DFT results

| Compound | Space group | Case | Theory | Remark | Formation energy E_f [eV] |
|---|---|---|---|---|---|
| diplatinum silicide (Pt2Si) | P31m, #157 | neutral Pt on the Si site (site 2 of 2), 27-atom cell, Si-rich growth conditions | optB88-vdW | doubtful: it includes the strain energy of another functional's geometry | 4.4 |
| MoTaN2 | P3m1, #156 | neutral H interstitial defect, 32-atom simulation cell, with respect to the elemental phases | RPBE | doubtful: it includes the strain energy of another functional's geometry | 2.3 |
| PbGeSi14 | P-42m, #111 | neutral Si monovacancy (site 3 of 5), 32-atom simulation cell, with respect to the elemental phases | r²SCAN | doubtful: it includes the strain energy of another functional's geometry | 3.1 |
| NbWO4 | P-6m2 | neutral Nb vacancy, 24-atom cell, from the pure elements | PBE+D3(BJ) | - | 2.7 |